DFT results

At the r2SCAN meta-GGA level, Hf2N [P4_2/mnm] (remark: elastically unstable) shows an elastic constant (C11) of 154 GPa, an elastic constant (C12) of 333 GPa, an elastic constant (C13) of 109 GPa, an elastic constant (C33) of 423 GPa, an elastic constant (C44) of 147 GPa and an elastic constant (C66) of 132 GPa.
According to r2SCAN meta-GGA, Gd3AlO [Pm-3m] has an elastic constant (C11) of 158 GPa, an elastic constant (C12) of 48.2 GPa and an elastic constant (C44) of 49.3 GPa.
According to r2SCAN meta-GGA, Nb3B2 [P4/mbm] has an elastic constant (C11) of 508 GPa, an elastic constant (C12) of 112 GPa, an elastic constant (C13) of 131 GPa, an elastic constant (C33) of 447 GPa, an elastic constant (C44) of 184 GPa and an elastic constant (C66) of 152 GPa.
At the r2SCAN meta-GGA level, Ti5CSb3 [P63/mcm] shows an elastic constant (C11) of 212 GPa, an elastic constant (C12) of 82.3 GPa, an elastic constant (C13) of 65.1 GPa, an elastic constant (C33) of 202 GPa and an elastic constant (C44) of 58.7 GPa.
According to r2SCAN meta-GGA, Sc2GaGe2 [P4/mbm] (remark: elastically unstable) has an elastic constant (C11) of 71.3 GPa, an elastic constant (C12) of 105 GPa, an elastic constant (C13) of 61.5 GPa, an elastic constant (C33) of 166 GPa, an elastic constant (C44) of 57.3 GPa and an elastic constant (C66) of 24.1 GPa.
At the r2SCAN meta-GGA level, Y2AuO4 [I4/mmm] shows an elastic constant (C11) of 343 GPa, an elastic constant (C12) of 192 GPa, an elastic constant (C13) of 40.7 GPa, an elastic constant (C33) of 211 GPa, an elastic constant (C44) of -0.8 GPa and an elastic constant (C66) of 104 GPa.
According to r2SCAN meta-GGA, LaMg4Zn2 [Cmmm] has an elastic constant (C11) of 57.1 GPa, an elastic constant (C12) of 50.7 GPa, an elastic constant (C13) of 42.3 GPa, an elastic constant (C22) of 56.0 GPa, an elastic constant (C23) of 33.2 GPa and an elastic constant (C33) of 74.2 GPa.
At the r²SCAN+rVV10 level, Ba6GeO2 [C2/m] (remark: elastically unstable) shows an elastic constant (C44) of -2.2 GPa, an elastic constant (C55) of 9.3 GPa, an elastic constant (C66) of 18.4 GPa, an elastic constant (C15) of -1.7 GPa, an elastic constant (C25) of -0.8 GPa and an elastic constant (C35) of 4.6 GPa.
At the r2SCAN meta-GGA level, CoRh7 [Fm-3m] shows an elastic constant (C11) of 380 GPa, an elastic constant (C12) of 212 GPa and an elastic constant (C44) of 188 GPa.
According to r²SCAN+rVV10, BaAuSbTe3 [P2_1/m] has an elastic constant (C44) of 19.3 GPa, an elastic constant (C55) of 15.9 GPa, an elastic constant (C66) of 34.0 GPa, an elastic constant (C15) of -3.8 GPa, an elastic constant (C25) of -1.2 GPa and an elastic constant (C35) of 1.1 GPa.
According to r2SCAN meta-GGA, NiSnOS [P-1] has an elastic constant (C11) of 94.3 GPa, an elastic constant (C12) of 35.7 GPa, an elastic constant (C13) of 17.2 GPa, an elastic constant (C22) of 99.8 GPa, an elastic constant (C23) of 31.8 GPa and an elastic constant (C33) of 35.7 GPa.
According to r2SCAN meta-GGA, phase Pi (Al3Si2O7(OH)3) has an elastic constant (C24) of -26.7 GPa, an elastic constant (C25) of 4.2 GPa, an elastic constant (C26) of -2.2 GPa, an elastic constant (C34) of 15.8 GPa, an elastic constant (C35) of -15.2 GPa and an elastic constant (C36) of -6.8 GPa.